DFT results

| Compound | Symmetry | Case | Functional | Work function [eV] |
|---|---|---|---|---|
| In₇ZnPd₆Rh₂(110) surface | P4/mmm, #123 | - | r²SCAN+rVV10 | 4.67 |
| Al₂Zn₇Mg₁₂(0001) surface | P-3, #147 | - | r2SCAN | 3.86 |
| Ag₂Cu₄Nb₃(001) surface | I4/mmm, #139 | - | r2SCAN | 4.55 |
| AlAu(10-1) surface | P2₁/m, #11 | - | LDA | 4.52 |
| Pt₂₆La₉B₁₀(101) surface | I4/mmm, #139 | - | r2SCAN | 4.19 |
| cubic Laves phase Al₂La(111) surface | Fd-3m, #227 | - | r2SCAN | 2.67 |
| CoZn₂CuS₄(102) surface | I-42m, #121 | - | r2SCAN | 5.77 |
| Cu3O4 | C2/m | (100) surface | r2SCAN | 6.17 |